With TM, we obtain for cubic ZrMoZn$_4$ (space group F$\bar{4}$3m) a D(E) averaged from about 0.4 eV below to about 0.4 eV above E$_F$ of 0.651 states/eV per atom.

Calculations on rhombohedral Li$_2$BaCd$_2$Ge$_2$ (space group R$\bar{3}$m) with DFT-LDA yield a D(E) averaged from about 0.4 eV below to about 0.4 eV above E$_F$ of 0.238 states/eV per atom.

Calculations on sulfur on the arsenic site (SAs) (site 6 of 8) in monoclinic InAl$_3$B$_4$As$_8$ (space group Cm) (sublattice concentration 1/24) with HSE06 hybrid DFT yield a ΔE$_{sub}$ of 1.14 eV.

With r2SCAN meta-GGA, we obtain for a neutral sulfur-on-selenium antisite (SSe) in tetragonal Zn$_4$S$_2$SeTe (space group I$\bar{4}$) (32-atom supercell) an average outward movement of the atoms coordinating the defect site of -0.084 Å and a displacement d$_{max}$ of the most displaced host atom of 0.085 Å.

With PET-OMat-S (machine-learned potential), we obtain for tetragonal Na$_2$InGaSe$_4$ (space group I$\bar{4}$) a lowest zone-centre optic mode frequency (negative when imaginary) of 49.57 cm-1.

With r2SCAN meta-GGA, we obtain for Rh4PtAl5 (space group P4/mmm) a lattice constant a of 2.951 Å and a c-axis length of 15.46 Å.

With HSE06 hybrid DFT, we obtain for a neutral missing fluorine atom (VF) in monoclinic HfAsO$_4$F (space group C2/m) (28-atom supercell) an average outward movement of the atoms coordinating the defect site of -0.203 Å and a displacement d$_{max}$ of the most displaced host atom of 0.986 Å.

With r2SCAN meta-GGA, we obtain for Ga5AlP3As3 (space group P3m1) a lattice constant a of 3.934 Å and a c-axis length of 19.27 Å.